DFT results

## AlGa3AsSb3 in P3m1, no. 156
DFT-r2SCAN results
formation energy: -0.26 eV per atom

## Ag3CuAu4Sc4 in I4mm, no. 107
DFT-r2SCAN results
formation energy: -0.60 eV per atom

## RuTiSi in I4mm, no. 107
DFT-PBEsol results
formation energy: -0.67 eV per atom

## CuNiSr2P2 in P-6m2, no. 187
AM05 results
formation energy: -0.83 eV per atom

## HfCa6Se7S in I4mm, no. 107
DFT-r2SCAN results
formation energy: -2.19 eV per atom

## CuTiBa2N in P4/mmm, no. 123
vdW-DF-cx results
formation energy: -0.39 eV per atom

## AuPtLa2 in Amm2, no. 38
DFT-HSE06 results
remark: doubtful: it includes the strain energy of another functional's geometry
formation energy: -1.05 eV per atom

## Ag2SrGeCl6 in R3
DFT-r2SCAN results
formation energy: -1.33 eV per atom

## ZrScN in P-6m2, no. 187
DFT-r2SCAN results
formation energy: -1.39 eV per atom

## Mo4S5Se3 in P3m1
rVV10 results
formation energy: -0.82 eV per atom

## Ga5SbAs4 in I-4m2, no. 119
DFT-r2SCAN results
formation energy: -0.39 eV per atom

## SnCs2I3Br in I4mm, no. 107
DFT-r2SCAN results
formation energy: -1.44 eV per atom

## Zn3CaSe4 in Pm, no. 6
DFT-HSE06 results
remark: doubtful: it includes the strain energy of another functional's geometry
formation energy: -1.07 eV per atom

## Ce2O2Te in P-3m1
DFT-r2SCAN results
formation energy: -3.15 eV per atom

## TaSe2H in R3m
RPA@r2SCAN results
formation energy: -0.82 eV per atom

## Zr4CSb2P in P-3m1, no. 164
DFT-HSE06 results
formation energy: -1.06 eV per atom